When As1 In6 N2 P3 in P3m1, #156 is calculated with MACE-MPA-0 (machine-learned potential), the bulk elastic modulus is 69 GPa. When Ag3 Cu1 Se6 Si2 in P1, #1 (at 0.5 GPa) is calculated with DD-r2SCANH, the calculated bandgap energy is 1.7 eV. When Ag2 Ga3 Li1 O6 in C2/m, #12 is calculated with PBEsol (remark: doubtful), the mean high-frequency relative permittivity is 5.073 and the orientationally averaged refractive index in the long-wavelength limit is 2.252. When C2 Mg1 Na2 O6 in R-3m, #166 is calculated with PBEsol0, the calculated direct gap E_g,dir is 6.202 eV. When P3 Pb1 Sb1 Sn2 Zn1 in P1, #1 ((100) in-plane biaxial strain of -1%) is calculated with r2SCAN, the a is 6.090 Å, the cell parameter along the b axis is 6.127 Å, the lattice parameter c is 6.818 Å, the crystallographic density D_x is 5.517 g cm⁻³, the mean nearest-neighbor separation is 2.532 Å and the minimum first-shell coordination distance d_min of Pb is 2.833 Å. When Ge13 Si1 in I-4m2, #119 is calculated with HSE06 (remark: doubtful: it includes the strain energy of another functional's geometry), the formation enthalpy is 0.0 eV/atom. When Bi2 O6 Ti1 Zn1 in R3, #146 is calculated with TM, the formation enthalpy is -1.9 eV/atom. We ran r2SCAN on Ra3 S4 Sr1 in Cmmm, #65 (remark: doubtful) and found that its directionally averaged hole effective mass (harmonic mean) is 0.720 mₑ.